According to PBEsol on r2SCAN+rVV10 geometries, a free-standing (001) slab of monoclinic (P21/c) Hf0.5Zr0.5O2 with 6 cation layers (Hf and Zr in alternate planes, 2×1 cell, bare, doped with 1 Si for Hf per 53 Å² cell, dopants in the middle layers) (remark: not checked against measurements) has a reaction energy for Si doping from alpha-cristobalite, expelling monoclinic-phase HfO2 of 1.257 eV per Si.
At the r2SCAN on r2SCAN+rVV10 geometries level, a free-standing (111) film of 6 cation layers cut from polar orthorhombic (Pca21) HfO2 (polar axis c, with 1 × (OH⁻ added on the positive face and H⁺ added on the negative face), doped with 1 Si for Hf per 45 Å² cell, dopants in the outermost cation layer at the polarization's negative face) (remark: not checked against measurements; includes a lasting rearrangement of the host) shows a reaction energy for Si doping from alpha-cristobalite, expelling monoclinic-phase HfO2 of 0.951 eV per Si.
According to r2SCAN+rVV10, a free-standing (111) film of 6 cation layers cut from polar orthorhombic (Pca21) ZrO2 (polar axis c, 1×2 cell, with 2 × (OH⁻ added on the positive face and H⁺ added on the negative face), doped with 1 Si for Zr per 92 Å² cell, dopants in the outermost cation layer at the polarization's negative face) (remark: not checked against measurements) has a reaction energy for Si doping from alpha-cristobalite, expelling monoclinic-phase ZrO2 of 0.606 eV per Si.